Computed values

Formula  Symmetry  Theory  Theoretical bandgap energy [eV]
triclinic Ba$_{16}$WTe$_7$O$_{40}$  P$\bar{1}$, #2  r2SCANh  4.4
monoclinic YIn$_7$N$_8$  Cm, #8  DFT (r2SCAN)  0.5
orthorhombic Sr$_2$HgS$_3$  Fdd2, #43  G0W0 with spin-orbit coupling  2.4
cubic MgSc$_{16}$Ge$_7$Se$_{32}$  P$\bar{4}$3m, #215  HSEsol  1.1
tetragonal AgZnInTe$_3$  I$\bar{4}$2d, #122  G0W0 with spin-orbit coupling  1.1
monoclinic Ag$_2$C$_6$H$_3$O$_4$SBr·H$_2$O  P2$_1$/c, #14  hybrid DFT (HSE06)  3.5
orthorhombic BaAu$_2$SiSe$_4$  C222$_1$, #20  hybrid DFT (HSE06)  1.6
tetragonal CaPdF$_4$  I4/mcm, #140  hybrid DFT (HSE06)  3.4